With DFT-r2SCAN, we obtain for RbTiH4 (P-4m2, no. 115) a formation energy of -0.1 eV per atom.

Calculations on TlSrLaCuO5 (Aem2) with DFT-r2SCAN yield a formation energy of -2.1 eV per atom.

Calculations on AgFe3Cr2S8 (Imm2, no. 44) with DFT-r2SCAN yield a formation energy of -0.6 eV per atom.

With DFT-PBE, we obtain for CrNi (P4/mmm, no. 123) a formation energy of 0.0 eV per atom.

With DFT-r2SCAN, we obtain for NaVSi2O6 pyroxene a formation energy of -2.8 eV per atom.

Calculations on CoFe5O8 (R-3m, no. 166) with DFT-r2SCAN yield a formation energy of -1.6 eV per atom.

Calculations on TlTiS2 (R3m, no. 160) with r²SCAN+rVV10 yield a formation energy of -1.2 eV per atom.

Calculations on Li2Ca2Cu3As3 (P6_3/mmc, no. 194) with r²SCAN+rVV10 yield a formation energy of -0.8 eV per atom.